Computed values

At the r2SCAN+rVV10 level, the (102) facet of tetragonal YGeS [P4/nmm, #129] shows a work function φ of 4.44 eV.
At the r2SCAN meta-GGA level, the (1-10) facet of triclinic Al3La5Ge3O18 [P-1, #2] shows an E_surf of 1.36 J/m^2.
According to r2SCAN meta-GGA, TbMoSi [Pmmn] (elements: metals) has a formation energy of the most stable exchange antisite pair of 2.84 eV.
At the r2SCAN meta-GGA level, rhombohedral yttrium gold sulfide YAuS2 [R-3m, #166] shows a bulk modulus B of 61 GPa.
At the r2SCAN meta-GGA level, orthorhombic intermetallic TmLu3Al8 [Pmmm, #47] shows an E_form of -0.51 eV per atom.
At the r2SCANh level, In8Ga24BiP31 [Cm] shows an E_form of -0.47 eV per atom.
According to r2SCAN meta-GGA, monoclinic nickel iridium telluride Ni35IrTe24 [Pm, #6] has a volume of 17.4 Å³ per atom.
At the r2SCAN meta-GGA level, the (110) facet of orthorhombic platinum aluminum tin germanide Pt4AlSnGe2 [Cmc21, #36] shows a work function φ of 4.71 eV.